Within PBEsol on rescaled r2SCAN geometries, a free-standing 0.62 nm thick (111) film of Cu (copper) [Fm-3m] (3-atomic-layer-thick film) is found to have a Fermi-level DOS per atom of 0.366 states/(eV atom).
O₂ on Cp-precovered Ru(0001) (1.9 Cp/nm²) (cell cross-section 1.59 nm^2) was studied in rev-vdW-DF2 (remark: an adsorbed state may be short-lived), where its sum of net atomic Bader charges over the adsorbate equals -0.90 e, its Δφ on adsorption equals 0.19 eV and its highest adsorbate normal-mode frequency (harmonic approximation) equals 601 cm-1.
the gas-phase reaction Si(CH3)2(N(CH3)2)2 + Si(NH2)4 → Si(CH3)2(N(CH3)2)(NHSi(NH2)3) + HN(CH3)2 (second reactant: a molecular model of an amino group; surface modeled: silicon nitride) was studied in ωB97X-D3(BJ), where its reaction entropy change ΔS at 298 K and a pressure of 1 bar equals 3.0 J/(mol K) and its zero-point vibrational energy contribution to the heat of reaction equals 2.5 kJ/mol.
Within transition-state theory on optB88-vdW//r2SCAN+rVV10, the reaction Ru(CO)3(tmm·H)* + H2 → Ru(CO)2(tmm·H)(H2)* + CO on a-TiO₂ (4.1 OH/nm²) after the reaction O-H* + Ru(tmm)(CO)₃ → O-Ru(CO)₃(tmm·H)* (1.46 nm² slab cell, gas phase at 10 Pa) (remark: not checked against measurements; a lower path may exist; one patch of a glass that a learned potential made; with estimated vibrations) is found to have a log k (base 10, k in s⁻¹) for the surface reaction from the adsorbed state at 250 °C of -2.4.
Interstitial Cl in NbSi2 [P6222] was studied in r2SCAN + defect scattering theory (remark: not checked against measurements; a host atom left its site as it relaxed; another form has nearly the same energy), where its direction-averaged residual resistivity per atomic percent in the dilute limit equals 81.3 μΩ cm per at.%, its residual resistivity increase per at.% of defects along [100], dilute limit equals 90.9 μΩ cm per at.% and its residual resistivity increase per at.% of defects along [001], dilute limit equals 62.2 μΩ cm per at.%.
Within HSE06 ΔSCF on r2SCAN+rVV10 geometries, a C atom (in a molecule with no bond to the surface; bonded to 2 H, C and S) of intact adsorbed EtSH on am-SiO₂ with a surface OH concentration of 4.1 per nm² (adsorbed at an areal density of 0.69/nm²) (remark: not checked against measurements; one small patch, and a learned potential made the glass; the surface is metastable, as it has a lower form) is found to have a core-level C 1s binding-energy shift (relative to C bonded to 2 H, C and S in gaseous EtSH) of -0.47 eV.
the gas-phase reaction e + Rh(O₂CH)₃ → Rh(O₂CH)₂ + O₂CH⁺ + 2e with rearrangement of the cation was studied in B2GP-PLYP-D3(BJ)//ωB97X-D3(BJ) (remark: not checked against measurements), where its 0 K thermochemical threshold energy equals 10.50 eV.
aluminum and titanium co-doped monoclinic Hf₀.₅Zr₀.₅O₂ (P21/c) on 12.5% and 6.25% of cation sites respectively, with 3.12% of O sites vacant for charge compensation (fully relaxed Hf₁₃Zr₁₃Al₄Ti₂O₆₂ supercell, one special quasi-random structure) was studied in r2SCAN+rVV10 (remark: not checked against measurements), where its orientationally averaged ε_∞ equals 4.61.
Within r2SCAN+rVV10//PBE0-D3(BJ), the gas-phase reaction CH3CH(CH3)NCH2 → CH3CHCH3 + CH2N (remark: not checked against measurements) is found to have a Δ_rH(298 K) of 272.6 kJ/mol.
Within HSE06 on r2SCAN geometries, an O atom (bonded to 3 In; 3.58 Å from the defect) at interstitial H (charge -1; as a hydroxyl; nearest metals Zn at 2.7 Å, In at 2.8 Å, In at 2.8 Å, In at 2.8 Å and Zn at 2.9 Å) in amorphous InGaZnO_x (In/Ga/Zn molar ratio 5/1/3) (remark: such values missed their lab check; a learned potential made the glass; it may ionize in a larger cell; metals trap two of the electrons, and in HSE06 such forms are almost never as stable as charge +1; includes a lasting rearrangement of the glass) is found to have a C_Q (e²qQ/h) of ¹⁷O of 5.10 MHz.
gaseous AcOtBu (name: tert-butyl acetate) was studied in ωB97M-V without VV10//ωB97X-D3(BJ), where its permanent dipole moment equals 1.95 D and its isotropic static electronic polarizability equals 12.3 Å3.
The Ti-B pair (Ti on Al's site and interstitial B) in Al (aluminum) [Fm-3m] (supercell with 108 lattice sites) was studied in PBEsol on rescaled r2SCAN geometries (remark: not checked against measurements; takes r2SCAN's k-mesh correction, which is too large for this functional; the interaction reaches far, so further shells and periodic images may matter), where its E_bind for the most energetically favourable geometry found (positive if bound) equals 0.251 eV.
An O atom (bonded to 2 In and 2 Zn; 3.20 Å from the defect) at interstitial H (charge -1; as H on metal; nearest metals Zn at 1.6 Å, Zn at 1.9 Å, Zn at 2.6 Å, Zn at 2.8 Å and Zn at 2.9 Å) in amorphous In-Ga-Zn oxide (In:Ga:Zn = 1:1:4) was studied in r²SCAN (remark: not checked against measurements; a learned potential made the glass; usually not the lowest form at this charge; includes a lasting rearrangement of the glass; without the cell's charged background, about 0.2 eV higher per unit of positive charge; with the core hole its sign may differ), where its O 1s binding energy shift in the initial-state approximation, relative to the O mean in the pristine film equals 0.13 eV and its defect-induced initial-state shift in the O 1s binding energy of the same atom equals -0.01 eV.
Within harmonic transition-state theory on r2SCAN+rVV10//rev-vdW-DF2, the decomposition of adsorbed Ta(NH₂)I₃ to adsorbed Ta(NH)I₃ and adsorbed H on the nitrogen-terminated (10-11) face of ε-TaN (remark: the same calculation in rev-vdW-DF2 missed its lab check on barriers; the barrier may be far too high, as the path may not begin at the reactant's lowest pose; no saddle was found on the path; a reactant or product has no intact minimum; further bonds break past the saddle) is found to have a log10 k_fwd (s⁻¹) at 200 °C of 6.6, a log10 k_fwd (s⁻¹) at 300 °C of 7.8 and a log10 k_fwd (s⁻¹) at 400 °C of 8.7.
The reaction Hf(NMe2)4 → HfC8H24N4(H)* (in which the surface's O-H bond parts, with what it took from the surface in brackets; Hf(NMe2)4 = tetrakis(dimethylamido)hafnium) at a full inhibitor layer of trimethoxy(phenyl)silane (bound by SiPh(OMe)3 + H* → SiC8H11O2* + CH4O; 2.5 per nm²), less one molecule per cell, on amorphous HfO₂ film surface with an areal OH density of 6.7/nm² (1.19 nm² slab cell, gas phase at 10 Pa) was studied in transition-state theory on r2SCAN+rVV10 (remark: not checked against measurements; a product has no bond to the surface, and might desorb; one patch of a glass that a learned potential made; the product can fall back, so it assumes a further step that takes 1 s; the reference layer relaxed to a lower form; with estimated vibrations), where its log10 of the net rate per site in s⁻¹ at 150 °C, ignoring competing reactions equals -16.0, its log10 of the net rate per site in s⁻¹ at 250 °C, ignoring competing reactions equals -17.0 and its log10 of the net rate per site in s⁻¹ at 350 °C, ignoring competing reactions equals -17.6.
the reaction Hf(N(CH3)2)2(NH2)* → Hf(N(CH3)2)2(NH)* + H* on Hf/N-terminated HfN(100) was studied in r2SCAN+rVV10//rev-vdW-DF2 (remark: this method puts whole depositions too far uphill; the program warned about an electronic state), where its energy change of the surface reaction, each species adsorbed on its own equals -0.82 eV.
the second transition state in the aqueous cleavage of the Si-C bond of Si(OH)F2-CH2SiH3 (a cluster model of SiC or SiCO) by F⁻ (3 further explicit waters, etchant at 1 mol/L, associative path; at this point: Si-O forms, Si-C breaks and H transfer) was studied in B3LYP-D4/C-PCM, where its d(Si–C) for the bond to the leaving group equals 2.261 Å, its modulus of the imaginary frequency ω_i equals 1415 cm-1, its internuclear distance of the nascent Si–O bond equals 1.863 Å and its angle of the bond being formed to the leaving-group bond equals 77 degrees.
Within RPBE//rev-vdW-DF2, the reaction MoO2Cl2* + Si* → MoO2Cl* + SiCl* on Si-terminated Mo5Si3(110) (remark: this method puts whole depositions too far uphill) is found to have an energy change of the surface reaction, each species adsorbed on its own of -0.87 eV.
A Zn atom (bonded to 4 O; 3.76 Å from the defect) at interstitial H (charge -1; as H on metal; nearest metals In at 1.9 Å, In at 1.9 Å, Ga at 2.8 Å, Ga at 2.8 Å and Zn at 3.2 Å) in a-InGaZnO₄ was studied in r²SCAN (remark: such values missed their lab check; a learned potential made the glass; usually not the lowest form at this charge; includes a lasting rearrangement of the glass), where its QCC C_Q for Zn-67 equals 33.5 MHz and its electric field gradient asymmetry parameter equals 0.23.
Within HSE06 on r2SCAN geometries, a Zn atom (bonded to 5 O; 3.41 Å from the defect) at interstitial H (charge -1; as H on metal; nearest metals Ga at 1.7 Å, Ga at 1.7 Å, Ga at 2.8 Å, Ga at 3.1 Å and Zn at 3.3 Å) in amorphous InGaZnO_x (In/Ga/Zn molar ratio 2/1/1) (remark: such values missed their lab check; a learned potential made the glass; usually not the lowest form at this charge) is found to have a QCC C_Q for Zn-67 of -41.8 MHz.
Within RPBE//rev-vdW-DF2, the reaction SiH3Cl* → SiH2Cl* + H* on Ni/Si-terminated NiSi(111) (remark: the saddle is mainly another motion than the bond's breaking; the reactant is unbound in this method, so this means little) is found to have an activation energy from the adsorbed reactant of 0.27 eV.
Within r2SCAN+rVV10, a shorted capacitor of polar (Pca21) Hf0.5Zr0.5O2 (001) between VO2-ended SrVO3(001) electrodes (8 cation planes thick, ordered alloy, cubic perovskite SrVO3 strained to fit the film, abrupt single-domain model, polarization counted from cubic fluorite) (remark: not checked against measurements; the electrode is strained by up to 6.8%; an electrode reconstructed) is found to have a ratio of the out-of-plane polarization in the middle of the film to that of the bulk of 104 %.
the transition state of the gas-phase silylation NbF5 + SiHCl3 → Nb(SiCl3)F4 + HF (singlet path) was studied in ωB97X-D3(BJ), where its modulus of the imaginary frequency ω‡ equals 655 cm-1, its Nb–H distance for the extra bond between the two reactants equals 2.13 Å, its Mayer bond index of the additional Nb–H bond joining the two reactants equals 0.13, its Nb–Cl distance for the extra bond between the two reactants equals 2.78 Å, its Mayer bond index of the additional Nb–Cl bond joining the two reactants equals 0.35 and its net charge of the first reactant fragment from Hirshfeld population analysis equals -0.11 e.
Within optB88-vdW//rev-vdW-DF2, EtCp adsorbed on Ni(111) (remark: the same calculation in rev-vdW-DF2 missed its lab check) is found to have a formation energy (reference species: CH₄(g), H₂(g)) of 5.27 eV.
Within RPBE ΔSCF on r2SCAN+rVV10 geometries, an O atom (in C2H5O; bonded to C, and to 3 Mo of the surface) of reacted SiMe3(OEt) (split into C3H9Si (on O) and C2H5O (on Mo)) on Mo(110) slab with a p(2×1) array of O adatoms in threefold-coordinated hollows (½ monolayer) (adsorbed at an areal density of 0.89/nm²) (remark: its lab check passed, but had no case like this; other products may be lower) is found to have a binding energy of the O 1s photoemission line (zero at the Fermi level, calibrated using one measured line) of 531.96 eV.
An In atom (bonded to 5 O at 2.03 to 2.30 Å) in amorphous In-Ga-Zn oxide (In:Ga:Zn = 1:1:2) (defect-free, quenched sample 2) was studied in r2SCAN with semicore states (remark: such values missed their lab check, which had only other elements; a learned potential made the glass), where its indium-115 quadrupolar coupling C_Q equals -244 MHz.
Slip by 1/6[11-2] on (111) in Au (gold) [Fm-3m] (2% in-plane biaxial tension (strain)) was studied in r²SCAN (remark: not checked against measurements), where its unstable stacking-fault energy, relaxed only along the normal equals 128 mJ/m², its normalized displacement at the GSFE curve maximum, with atoms relaxed only normal to the fault plane equals 0.57, its τ_max (relaxed only along the normal) equals 2.12 GPa and its generalized stacking fault energy (GSFE) at the end of the slip path, relaxed only normal to the fault plane equals 67.8 mJ/m².
Ir [Fm-3m] (in tension along [111], other stresses relaxed) was studied in GGA-PBEsol (remark: not checked against measurements; in r2SCAN an instability sets in before the peak), where its engineering tensile strain at peak stress equals 17.5 %.
the reactant complex for gas-phase oxidative addition of HCl to RuCl₂(CO)₂ to give RuHCl₃(CO)₂ (spin multiplicity 1) was studied in PW6B95-D3(BJ)//ωB97X-D3(BJ) (remark: not checked against measurements), where its ΔH(298 K) relative to separated reactants equals -59.8 kJ/mol.
The reaction Hf-N + H2O → Hf-OH + H-N of one molecule with one Hf-N bond in Hf₂Si₂O₅N₂ (amorphous) (at one 2.08 Å bond picked for a low transition state and for a low product, with the attacked Hf bonded to 3 N and 2 O, and the leaving N to 1 Si and 2 Hf at angles of 97° and 117° to the bond) was studied in r2SCAN on r2SCAN+rVV10 geometries (remark: barely checked against measurements; a learned potential made the glass; other bonds change too; probably about 0.2 eV too low, to judge by coupled cluster on molecules; the search is unsure in glasses with a metal; the attacked bond doesn't fully break), where its energy of the transition state with respect to the separated reactants (free molecule and glass) equals -0.44 eV.
Within ωB97M-V//ωB97X-D3(BJ), the V(SH)₂⁻ + SH dissociation channel of gas-phase V(SH)₃⁻ (remark: not checked against measurements) is found to have a dissociation energy at 0 K of 3.73 eV.
N on O's site in amorphous In-Ga oxide (In:Ga = 3:1) (at an O site originally bonded to Ga at 1.91 Å, In at 2.20 Å, In at 2.21 Å, In at 2.33 Å, Fermi level at the conduction band minimum, against ½N2 and ½O2) was studied in HISS (remark: a learned potential made the glass; not checked against measurements, and a related check on crystals missed; one site in one model), where its defect formation energy E^f[X^q] for q = +1 equals 5.31 eV and its defect formation energy E^f[X^q] for q = -1 equals 3.43 eV.